Computed values

formula; symmetry; theory; remark; result
Ga2Fe3Mn3; P-4m2, #115; DFT (r2SCAN); -; "highest magnetic moment on any atom 3.55 μB; magnetisation μ_0M 0.82 T; Fermi-level spin polarization magnitude 32 %; E(lowest non-FM order) − E(FM) -39 meV per magnetic atom"
orthorhombic TiSi(001)/hexagonal CdS(11-20) interface; -; r2SCAN+rVV10; this method failed a lab check: work of separation; work of separation W_sep 1.14 J m-2
Fd-3m C(100) on Fm-3m ZrO2(111), fit 3; -; r2SCAN+rVV10; -; smallest cross-interface atomic separation 1.28 Å
cubic Ge(100)/tetragonal SrS2(112) interface; -; r2SCAN+rVV10; -; "work of separation W_sep 0.906 J m-2; smallest cross-interface atomic separation 2.37 Å; interface dipole potential 1.58 eV"
Pm-3m LuMg(111) on P21/c La2Si2O7(001), fit 2; -; r2SCAN+rVV10; this method failed a lab check: work of separation; work of separation W_sep 2.04 J m-2
L12 HfIr3(110)/tetragonal Pb2ZrTiO6(110) [perovskite (100)] interface; -; r2SCAN+rVV10; -; "smallest cross-interface atomic separation 2.06 Å; interface dipole potential 0.887 eV"
SnSb2Te4/InSe van der Waals heterostructure; -; r2SCAN+rVV10 with HSE06 band edges; -; CBO (SnSb2Te4 − InSe) -0.377 eV
tetragonal ZnSiAs2(110)/tetragonal BaHI(001) interface; -; r2SCAN+rVV10; -; "work of separation W_sep 0.179 J m-2; smallest cross-interface atomic separation 3.50 Å; interface dipole potential -0.0416 eV"
La4Ni2InB6; R-3m; DFT (r2SCAN); -; K_0 88 GPa
amorphous SiO2 with a Co3Sc overlayer; -; DFT (r2SCAN); a learned potential made the glass; "EWF 3.58 eV; separated-electrode WF 3.09 eV; work of separation with slabs frozen at the interface geometry 2.15 J m-2"
monolayer PtSe2 on Ru(11-20); -; r2SCAN+rVV10; the sheet didn't stay whole; "unrelaxed interfacial cleavage energy 4.38 J m-2; interlayer spacing at the contact 1.54 Å; contact work function 4.45 eV; vacuum level with the sheet relative to that without it 0.697 eV"
Fm-3m Ag(110) on R-3m SrZrN2(10-14); -; r2SCAN+rVV10 with HSE06 band edges; this method failed a lab check: a barrier's change between two metals on one substrate; "n-type Schottky barrier height 0.0209 eV; p-type Schottky barrier height 1.13 eV"
P21/c La2SiO5(100) on Pbcn BiVO4(010); -; r2SCAN+rVV10 with HSE06 band edges; -; "VBO (La2SiO5 − BiVO4) 0.274 eV; CBO (La2SiO5 − BiVO4) 2.97 eV"
Fm-3m NbN(100) on P63mc GaN(10-10); -; r2SCAN+rVV10; this method failed a lab check: work of separation; work of separation W_sep 1.86 J m-2
tetragonal CuAlSe2(101)/orthorhombic Sr3As4(110) heterostructure; -; r2SCAN+rVV10 with HSE06 band edges; -; "VBO (CuAlSe2 − Sr3As4) -0.785 eV; CBO (CuAlSe2 − Sr3As4) 0.394 eV"
beta-gallium oxyhydroxide; -; DFT (r2SCAN); -; net magnetic moment μ 0.00 Bohr magnetons per atom
ZrNBr/In2Se3-oct van der Waals heterostructure; -; r2SCAN+rVV10 with HSE06 band edges; this method failed a lab check: barrier for holes; VBO (In2Se3-oct − ZrNBr) 0.115 eV
NiCo3; Pm-3m, #221; DFT (r2SCAN); -; "ρ 9.14 g/cc; E_hull (compound itself excluded from the hull) 14 meV per atom; cohesive energy 4.72 eV/atom; density of states at the Fermi level 0.73 per eV per atom"
tetragonal Sn(110)/cubic Fe(110) interface; -; r2SCAN+rVV10; -; "work of separation W_sep 2.58 J m-2; smallest cross-interface atomic separation 2.58 Å; contact potential difference Φ(Sn) − Φ(Fe) -0.503 eV"
interface between Mo(110) and ζ-Fe2N-type W2C(111); -; r2SCAN+rVV10; -; "work of separation W_sep 4.64 J m-2; W_ad (capped at 2γ_metal) 4.64 J m-2; contact angle 67.9 deg; metal–substrate distance 1.64 Å"
cubic TiN(100)/rhombohedral CaPdF6(01-12) interface; -; r2SCAN+rVV10; -; "smallest cross-interface atomic separation 1.75 Å; interface dipole potential -3.54 eV"
rhombohedral RbSmO2(0001)/tetragonal SnO2(100) interface; -; r2SCAN+rVV10; -; "work of separation W_sep 0.549 J m-2; smallest cross-interface atomic separation 2.95 Å; interface dipole potential -3.96 eV"
Cu3SiTe4(101) slab; I-42m, #121; r2SCAN+rVV10; -; surface energy 0.55 J m-2
hexagonal CuAlO2(10-10)/stannite Ag2ZnSnS4(001) interface; -; r2SCAN+rVV10; -; "work of separation W_sep 0.424 J m-2; smallest cross-interface atomic separation 2.50 Å; interface dipole potential -0.454 eV"